DFT results

## Hf2Ta2NbC5 (I4/mmm)
r2SCAN results
density of states N(E) averaged over approximately EF ± 0.2 eV: 0.285 states/eV per atom